formula; space group; system; method; remark; result
clean tungsten (110) surface; -; "reaction Ta(NMe2)5 → Ta(NMe2)4* + NMe2* (Ta(NMe2)5 = pentakis(dimethylamido)tantalum) at a full inhibitor layer of aniline (bound by aniline → C6H6N* + ½ H2; 2.0 per nm²), less one molecule per cell,, 1.48 nm² cell, gas at 10 Pa"; transition-state theory on rev-vdW-DF2//r2SCAN+rVV10; "not checked against measurements; a lower path may exist; a product has no bond to the surface, and might desorb; with estimated vibrations"; log10 of the rate constant of the reverse reaction in s⁻¹ at 250 °C 3.3
amorphous WO3 slab with a surface OH density of 4.1 per nm², modeling the native oxide on tungsten; -; reaction O-H* + HfCl4 → O-HfCl3* + HCl, 1.46 nm² cell, gas at 10 Pa; transition-state theory on optB88-vdW//r2SCAN+rVV10; "r2SCAN+rVV10 missed its lab check on sticking probabilities; one patch of a glass that a learned potential made"; "Arrhenius parameter E_a for the rate constant from the adsorbed state at 250 °C 0.33 eV; lg(k/s⁻¹) for the reaction starting from the adsorbed state, 250 °C 9.5; log10 of the rate constant of the reverse reaction in s⁻¹ at 250 °C 10.8; log10 of the reaction probability at 250 °C 0.0"
initially clean InP(110) after adsorption of 4.1 Cl atoms per nm²; -; removal of one surface atom as PCl3(g), 1.47 nm² cell; r2SCAN+rVV10; "not checked against measurements; a rebuilt layer, which a real surface needn't reach; an upper bound"; energy required for removal at the least strongly held site found, any ligands being taken from the surface 5.02 eV
gas-phase dissociative ionization e⁻ + RhCp(C2H4)2 → Rh(C2H4)2 + Cp⁺ + 2 e⁻; -; -; B2GP-PLYP-D3(BJ)//ωB97X-D3(BJ); not checked against measurements; thermochemical reaction threshold ΔE(0 K) 12.01 eV
D023 Al3Zr(114) / 7 atomic planes of N-terminated rock-salt TiN(111) / D023 Al3Zr(114) junction; -; listed from the bottom up, matched at 1:8:1 surface cells, strained by up to 3.6%, close-packed rows parallel, the two leads aligned; DFT (PBEsol); "the same calculation in r2SCAN missed its lab check; an idealized interface"; work of adhesion between the TiN and the upper Al3Zr 4.83 J m⁻²
pair of neutral Cr and Ta atoms in vacuum; -; lowest electronic state found, relative to the separate atoms; scalar-relativistic LDA; not checked against measurements; "V(r = 0.3 Å) 9680.7 eV; V(r = 0.35 Å) 6436.2 eV; V(r = 0.4 Å) 4367.0 eV; V(r = 0.45 Å) 3030.9 eV; V(r = 0.5 Å) 2159.1 eV; V(r = 0.6 Å) 1162.6 eV"
hydrolysis of SiF3–OSiH3 (a cluster mimicking SiO2) at the Si–O bond promoted by H2SO4(aq); -; 3 further explicit waters, etchant at 1 mol/L, its parts already together, associative path; PBE0-D3(BJ)/SMD//B3LYP-D4; "this method missed its lab check; in ωB97M-V/SMD it lies below a neighboring minimum, so is no barrier from that side"; relative free energy of the second transition structure (H transfer) at 25 °C, with the sum of the isolated reactants set to zero 33.8 kJ/mol
diamond cubic Si; Fd-3m; nearest-neighbor N_Si–Al_Si pair, charge -1, spin 1/2, about Cs symmetry, nucleus: N with 2 Si at 1.79 Å and 1 Al at 1.95 Å, part of the defect, 3.03 Å from the atom with the most spin; hybrid DFT (HSE06); -; p-orbital spin population in the atom's PAW sphere 0.040 electrons
bare Cu(111); -; "C atom (bonded to 3 H and N; one of 6 alike) of intact adsorbed HfCp(NMe2)3, coverage 0.67 per nm²"; r2SCAN ΔSCF on r2SCAN+rVV10 geometries; not checked against measurements; "C 1s core-level shift (CLS) referenced to C with 3 H and one N as bonded neighbors in the free CpHf(NMe2)3 molecule, corrected by adding the work function of the adsorbate-free surface -0.44 eV; initial-state part of the C 1s shift (relative to C bonded to 3 H and N in gaseous HfCp(NMe2)3, after adding the adsorbate-free surface's work function) 1.69 eV; final-state (screening) part of the C 1s shift (relative to C bonded to 3 H and N in gaseous HfCp(NMe2)3, after adding the adsorbate-free surface's work function) -2.13 eV"
H-terminated AlN(0001); -; "reaction AlCl3(g) + H* → AlCl2* + HCl(g) (exchange with a surface group; the molecule's Cl atom bonds to the surface group's H atom, and the rest of the molecule stays on the surface) at a surface Al atom, H on three top atoms in four, 1.00 nm² cell"; transition-state theory on HSE06-D3(BJ)//r2SCAN+rVV10; "not checked against measurements; a higher saddle may lie on the way; a lower path may exist; the barrier may be largely the molecule's release from another site"; "log₁₀ of the rate of crossing the barrier from the gas, per free site, in s⁻¹, at p = 1 Torr and T = 1100 °C 3.2; log₁₀ of the rate of crossing the barrier from the gas, per free site, in s⁻¹, at p = 1 Torr and T = 1350 °C 3.0; log₁₀ of the rate of crossing the barrier from the gas, per free site, in s⁻¹, at p = 1 Torr and T = 1600 °C 3.0; log10(k/s⁻¹) from the adsorbed state at 1100 °C 3.7; log10(k/s⁻¹) from the adsorbed state at 1350 °C 5.2; log10(k/s⁻¹) from the adsorbed state at 1600 °C 6.4"
an isolated pair of neutral Na and Cu atoms; -; lowest electronic state found, relative to the separate atoms; scalar-relativistic ωB97M-V; not checked against measurements; "V(r = 1.6 Å) 2.555 eV; V(r = 1.8 Å) 0.330 eV; V(r = 2 Å) -0.792 eV; V(r = 2.2 Å) -1.341 eV"
rock salt Al0.83Sc0.17N whose anion sites are 12.5% O and whose cation sites are 4.17% vacant, the vacancies compensating the O; -; stress-free, one quasi-random Al38Sc8N42O6 cell; HSE06 on r2SCAN+rVV10 geometries; this method missed its lab check; calculated E_gap (counting any defect levels) 3.70 eV
Ta/Mo(110), single adatom at a close-packed step; -; -; DFT (PBEsol); -; E(step foot) − E(terrace) -0.957 eV
amorphous In-Zn mixed oxide with a molar In-to-Zn ratio of 1:1; -; "O atom (bonded to 1 In and 3 Zn; 3.38 Å from the defect) at an O vacancy (charge +2; the missing O was bonded to 1 In and 3 Zn; nearest metals Zn at 2.0 Å, Zn at 2.2 Å, Zn at 2.5 Å, In at 2.6 Å and Zn at 3.4 Å)"; LAK on r2SCAN geometries; "such values missed their lab check; a learned potential made the glass"; C_Q (e²qQ/h) of ¹⁷O 2.40 MHz
gas-phase dissociation AlH(iPr)⁺ → Al(iPr) + H⁺; -; -; ωB97M-V//ωB97X-D3(BJ); not checked against measurements; fragmentation energy at 0 K 9.03 eV
amorphous multicomponent oxide with In, Ga and Zn cations in a mole ratio of 3:1:2; -; In atom (bonded to 5 O at 2.07 to 2.28 Å), defect-free, quenched sample 3; LAK on r2SCAN geometries; "such values missed their lab check, which had only other elements; a learned potential made the glass"; ¹¹⁵In nuclear quadrupole coupling constant (C_Q) -152 MHz